formula; symmetry; system; theory; remark; result
A-type lanthanum oxide; -; complex of Ge replacing La and Ge replacing La, charge +1, spin 1/2, about C1 symmetry, nucleus: O with 1 Ge at 1.79 Å and 2 La at 2.44 to 2.45 Å, 2.74 Å from the atom with the most spin; PBEsol on HSE06 geometries; this charge is never the stable one; "isotropic hyperfine interaction with the oxygen-17 nucleus -38.4 MHz; anisotropic ¹⁷O hyperfine coupling constant b (A∥ = a + 2b) -6.96 MHz; electric quadrupole interaction constant eQV_zz/h of O-17 -4.19 MHz; local spin population from Voronoi analysis 0.059 electrons"
short-circuited TiN(111)/Pca2_1-HfO2(001)/TiN(111) heterostructure with each electrode terminated by its Ti plane; -; 8 cation planes thick, rock-salt TiN strained to fit the film, abrupt single-domain model, polarization counted from cubic fluorite, with 1/2 O added for each outermost cation at its top interface, polarized away from the top interface; RPBE on r2SCAN+rVV10 geometries; not checked against measurements; n-type Schottky barrier shift at the top interface with respect to the stoichiometric case -0.14 eV
reaction 2 Ni(dmap)2(g) + 7 Al(CH3CH(CH2)CH3)3(g) → Ni2Al3(s) + 4 Al(CH3CH(CH2)CH3)2(dmap)(g) + 13 CH3C(CH2)CH3(g) + 13/2 H2(g); -; dmap: 1-dimethylamino-2-propoxide; ωB97M(2) with measured sublimation enthalpies and rev-vdW-DF2's formation energy of the solid; the same calculation in ωB97M-V missed its lab check; enthalpy of reaction at 298 K -1.23 eV
α-cristobalite SiO2 (101) face, 4.9 single silanols per square nanometre, after adding 0.6 HCl units per square nanometre; -; recoil ejection of SiCl from the surface, 41.5 eV center-of-mass recoil of SiCl along the outward normal, with its Si atom 3.51 Å below the highest atom and 3 Si-O bonds to the substrate, cell area 1.63 nm², T = 0 K, one trajectory; r2SCAN molecular dynamics; -; "force on the SiCl group directed back towards the surface at 39.09 fs 2.70 eV/Å; force on the SiCl group directed back towards the surface at 45.03 fs 2.35 eV/Å; force on the SiCl group directed back towards the surface at 52.24 fs 1.49 eV/Å; force on the SiCl group directed back towards the surface at 58.61 fs 0.90 eV/Å; force on the SiCl group directed back towards the surface at 66.24 fs 0.51 eV/Å; force on the SiCl group directed back towards the surface at 72.92 fs 0.32 eV/Å"
monoclinic gallium oxide; -; complex of Li replacing Ga and Ca replacing Ga, charge 0, spin 1/2, on the Ga site with 4 O at a mean 1.84 Å and the Ga site with 6 O at a mean 2.00 Å, about C1 symmetry, nucleus: Ga with 6 O at 1.92 to 2.18 Å, 2.18 Å from the atom with the most spin; PBEsol on HSE06 geometries; -; "C_Q(⁶⁹Ga) 16.6 MHz; local spin population from Voronoi analysis 0.000 electrons"
Ru; Fm-3m; under a constant hydrostatic pressure of 8 GPa, in tension along [111], other stresses relaxed, stress and strain counted from the hydrostatic state; DFT (PBEsol); -; "true stress σ at a tensile strain of 1% 6.63 GPa; true stress σ at a tensile strain of 2.5% 15.9 GPa"
hydroxylated anatase TiO2(001) slab with 4.7 terminally bound OH per nm² of surface; -; N atom (bonded to N and C) of intact adsorbed benzotriazole, θ = 0.78 nm⁻²; PBEsol ΔSCF on r2SCAN+rVV10 geometries; "not checked against measurements; the real surface's full reconstruction is left out"; core-level N 1s binding-energy shift (relative to N bonded to N and C in gaseous benzotriazole) 0.05 eV
gaseous ZnMe(SiH3); -; name: methyl(silyl)zinc; binary-encounter-Bethe (BEB) theory on G0W0 levels//ωB97X-D3(BJ); not checked against measurements; "total ionisation cross section σ_ion for 10 eV electrons 0.149 Å²; total ionisation cross section σ_ion for 12 eV electrons 0.592 Å²; total ionisation cross section σ_ion for 15 eV electrons 2.17 Å²; total ionisation cross section σ_ion for 20 eV electrons 4.83 Å²; total ionisation cross section σ_ion for 30 eV electrons 8.32 Å²; total ionisation cross section σ_ion for 50 eV electrons 10.8 Å²"